Within r2SCAN-L, Cu4AuIn (#12) is found to have a D(E) averaged from about 0.2 eV below to about 0.2 eV above E_F of 0.299 states/eV per atom.
Within DFT-PBEsol, VSn2O6 (P42/mnm) (on the lattice of MoSn2O6) is found to have an E_onset (α = 10 μm⁻¹) of 2.248 eV, a power reflection coefficient at 589 nm of 27.63 %, a refractive index at 589 nm of 3.184, a k at 589 nm of 0.306, a refractive index at 193 nm of 1.914 and a k at 193 nm of 1.399.
InAl4N2P3 (#119) was studied in DFT-r2SCAN, where its theoretical E_g equals 0.00 eV.
GaBr2I (#12) (on the lattice of ScBr2I) was studied in HSE06+D3, where its theoretical E_g equals 2.62 eV.